DFT results

At the LDA level, the (001) facet of orthorhombic gold indium germanide Au8In2Ge [Immm] (5.9 Å film) shows a work function of 4.84 eV.
At the rev-vdW-DF2 level, the S_Se defect (site 3 of 4) in monoclinic hafnium zirconium tantalum selenide HfZr2TaSe8 [P2/m] (1 in 16) shows a substitution energy of -0.54 eV.
According to HSE06, Sr3CaAu2O4Cl2 [Pm] has an energy of mixing from Ca2AuO2Cl and Sr2AuO2Cl in the R-3m structure of 7.080 meV/atom.
Measurements on CSi (α, P63mc) find a band gap of 3.1 eV (300 K). At the HSE12 level, tetragonal CSi [P4_2/mnm] shows a theoretical band gap of 3.26 eV.
According to r2SCAN+rVV10, a sheet of ZrSe2 [P63mc] (1 layer) has a cleavage energy of 0.27 J/m2.
According to r2SCAN, the neutral V_Ag defect (next to 9 Ag and 3 Al) in trigonal intermetallic Ag2Cu5Al5 [P3m1] (48-atom cell, from the pure elements) (remark: doubtful) has a formation energy of 0.26 eV.
According to r2SCAN, monoclinic hafnium titanium molybdenum silicide Hf2TiMoSi2 [P2_1/m] has a lattice constant a of 6.927 Å, a lattice constant b of 3.536 Å, a lattice constant c of 8.217 Å, a density of 9.192 g/cm³, a mean distance to the nearest neighbour of 2.603 Å and a β of the conventional cell of 90.23 °.
At the r2SCAN+rVV10+SOC level, monoclinic intermetallic Nb2Pt2Ag5Pd3 [Cm] shows a volume of 16.0 Å³/atom.